Task: estimate the rVV10 result for an ultrathin sheet of rhombohedral Zr3NbTe8 in R-3m (1 layer thick) (remark: doubtful).
Answer: workfunction 4.9 eV

Q: What does r²SCAN+SOC give for the (111) surface of Sc2Ir6B in Fm-3m (4.6 Å film)?
A: The surface energy σ is 2.4 J/m2.

Q: What does r2SCAN give for a (110)-oriented surface of tetragonal MoFe4 in I4/m (d_slab = 13.5 Å) (remark: doubtful)?
A: The density of states within about 0.2 eV of the Fermi energy is 0.619 states/eV per atom, the spin polarization near the Fermi level is -15.02 % and the largest single-site spin moment (m_max) is 2.914 Bohr magnetons.

Q: What does PBEsol give for the (100) surface of ZrAg2 in I4/mmm (8.8 Å film)?
A: The workfunction is 4.1 eV.

Q: What does PET-MAD-S 1.6 (machine-learned potential) give for a (101)-oriented surface of tetragonal Nb2Pd in I4/mcm (d_slab = 4.0 Å)?
A: The surface energy σ is 2.1 J/m2.

Task: estimate the PBEsol+DMFT result for Ti6N2O in P-31m.
Answer: largest long-lived d-shell local moment in the paramagnetic state 0.112 Bohr magnetons and max. instantaneous d moment 1.550 Bohr magnetons

Q: What does r2SCAN give for a (100)-oriented surface of orthorhombic CsAlCl4 in Pnma (d_slab = 17.5 Å)?
A: The calculated band gap is 6.1 eV.

Task: estimate the LDA result for the point defect Ir_Co (next to 3 Ga and 6 Zr) in hexagonal Zr3Co2Ga4 in P-6 (1 out of 6) (remark: doubtful: it includes the strain energy of another functional's geometry).
Answer: energy of substitution -0.6 eV

Q: What does r2SCAN give for hexagonal Ca2PtAl3 in P6_3/mmc?
A: The lattice constant a is 5.593 Å and the cell parameter along the c axis is 8.742 Å.

Task: estimate the r2SCAN result for Ta2WMoC4 in P3m1.
Answer: formation energy from the elements -0.3 eV atom⁻¹

Task: estimate the r2SCAN result for orthorhombic GaAlNAs in Pmn2_1.
Answer: formation energy from the elements -0.7 eV atom⁻¹

Q: What does HSE12 give for a (10-10)-oriented surface of hexagonal V2W in P6_3/mmc (d_slab = 4.2 Å)?
A: The workfunction is 4.4 eV.

Q: What does r²SCAN50 give for a neutral Cu-on-Si antisite in BaCuSi2O6 in I4/mmm (40-atom cell) (remark: doubtful)?
A: The calculated largest energy gap near the Fermi level is 4.846 eV, the calculated energy of the lowest unoccupied state relative to the highest occupied state is 4.846 eV, the total magnetization of the cell is 3 Bohr magnetons and the largest single-site spin moment (m_max) is 0.905 Bohr magnetons.

Q: What does PET-OMat-S+D3(BJ) (machine-learned potential) give for the point defect Cu_i^0 in triclinic AsNbO4 in P-1 (relative to the pure elements, supercell of 36 atoms)?
A: The defect formation energy is 1.1 eV.

Q: What does TM give for MnCoCuNi in Pmmm?
A: The magnetic moment per atom is 1.4 μ_B/atom.

Task: estimate the revTPSS result for the (11-20) surface of Ba2AuO2I in R-3m (6.5 Å film).
Answer: ionisation energy 3.7 eV

Task: estimate the r2SCAN result for the point defect V_F^0 (5-fold site) in tetragonal Fr2ZnF5 in P4/mmm (32-atom simulation cell).
Answer: average outward movement of the atoms coordinating the defect site 0.229 Å and displacement d_max of the most displaced host atom 0.260 Å

Task: estimate the HSE06 result for CdI2-type SiS2 in P-3m1.
Answer: calculated largest energy gap near the Fermi level 2.255 eV and calculated energy of the lowest unoccupied state relative to the highest occupied state 2.255 eV

Task: estimate the optB88-vdW result for a (110)-oriented surface of orthorhombic V3C in Cmcm (d_slab = 8.4 Å).
Answer: density of states within about 0.2 eV of the Fermi energy 0.776 states/eV per atom

Q: What does vdW-DF give for rhombohedral Ca2IrB in R3m?
A: The density of states within about 0.4 eV of the Fermi energy is 0.595 states/eV per atom.

Task: estimate the HSE06 result for a (001)-oriented surface of orthorhombic BiRhO3 in Pnma (d_slab = 10.6 Å) (remark: doubtful: the cells may differ in a second way, such as a distortion that only some of them made, so their differences needn't come from the stated change).
Answer: ionisation energy 5.4 eV

Task: estimate the r2SCAN result for the point defect P_N (4-fold site) in tetragonal Ta4N5 in I4/m (1 out of 20).
Answer: density of states within about 0.4 eV of the Fermi energy 0.212 states/eV per atom

Task: estimate the r²SCAN+D4 result for orthorhombic Hg5Se3Te2 in Imm2.
Answer: formation energy from the elements -0.2 eV atom⁻¹

Q: What does HSE06 give for a (010)-oriented surface of orthorhombic Sc3RhCo2Ge3 in Amm2 (d_slab = 22.1 Å)?
A: The calculated band gap is 0.0 eV.

Q: What does PBEsol+DMFT give for epsilon-Fe3Ge?
A: The largest long-lived d-shell local moment in the paramagnetic state is 1.325 Bohr magnetons and the max. instantaneous d moment is 2.110 Bohr magnetons.

Q: What does HSE06 give for a (110) film of TaRh2Al (about 10 Å thick)?
A: The calculated band gap is 0.0 eV.

Task: estimate the HSE06 result for a (10-10) film of YPt2Sn (about 12 Å thick, with Au for the outermost Pt).
Answer: calculated band gap 0.0 eV

Task: estimate the RS-DDH+SOC result for KHSe3 in P-1.
Answer: calculated largest energy gap near the Fermi level 1.492 eV and calculated energy of the lowest unoccupied state relative to the highest occupied state 1.492 eV

Q: What does HSE06 give for rhombohedral Cd3ZnSTe3 in R3m?
A: The atomic volume is 31 Å3/atom.

Task: estimate the optB88-vdW result for the (0001) surface of Fe2Ni7 in P-31m (12.0 Å film) (remark: doubtful: it includes the strain energy of another functional's geometry).
Answer: surface energy σ 2.3 J/m2

Task: estimate the PET-OMat-S (machine-learned potential) result for a (11-20)-oriented surface of rhombohedral Mg2HgZn2Se5 in R3m (d_slab = 6.2 Å).
Answer: surface energy σ 0.3 J/m2

Task: estimate the HSE06 result for the point defect Cr_V in trigonal Ta6NbVC4 in P3m1 (1 out of 4) (remark: doubtful: the moment doesn't fit the electron count, so bands are partly filled on this k-mesh).
Answer: calculated energy of the lowest unoccupied state relative to the highest occupied state 0.000 eV, total magnetization of the cell 1.5 Bohr magnetons and largest single-site spin moment (m_max) 2.374 Bohr magnetons